DFT results

Task: estimate the r2SCAN result for LaCuTiO₄ (space group #67).
Answer: magnetic moment 0.00 μB/atom

Q: What does r2SCAN give for Nb₃AuH₂ (space group #40)?
A: The magnetic moment is 0.00 μB/atom.

Task: estimate the HSE06 result for Pb₃BeO₄ (space group #4).
Answer: magnetic moment 0.00 μB/atom

Q: What does r2SCAN give for CsAuClF2 (space group I4/mmm)?
A: The magnetic moment is 0.00 μB/atom.

Q: What does PBE give for Gd₂CuS₄ (space group #12)?
A: The magnetic moment is 0.00 μB/atom.

Q: What does r2SCAN+rVV10 give for KEuCu₂Te₄ (space group #99)?
A: The magnetic moment is 0.85 μB/atom.

Task: estimate the r2SCAN result for MoP₂O₇ (space group #4).
Answer: magnetic moment 0.20 μB/atom

Q: What does PBE give for La3ZrAs5 (space group P63/mcm)?
A: The magnetic moment is 0.00 μB/atom.